Calculated properties

Compound & Case & Method & Remark & Result \\
\hline
Si(110), with one F on each top Si atom & etch step (*Si)(*SiF)2SiF + HF(g) → (*Si)(*SiF)SiF2 + *SiHF (HF breaking the Si-Si chain bond), 1.25 nm² cell & r²SCAN+rVV10 & this method missed its lab check on barriers & activation barrier (from the adsorbed state) 1.90 eV; transition-state energy (relative to the separated reactants) 1.62 eV; reverse barrier 2.00 eV; overall barrier (largest rise from any state to a later one) 1.90 eV \\
(101) surface of α-cristobalite SiO2 with 4.9 fluorine atoms per square nanometer & etch step (*O)SiF3 + FNO(g) → *ONO + SiF4(g) (FNO breaking the last Si-O back bond; once the site has reacted with 2 HF), 1.63 nm² surface cell & RPBE//r²SCAN+rVV10 & r2SCAN+rVV10 missed its lab check on barriers; a lower path may exist & activation barrier (from the adsorbed state) 1.12 eV; transition-state energy (relative to the separated reactants) 1.07 eV; reverse barrier (from the adsorbed products) 1.04 eV \\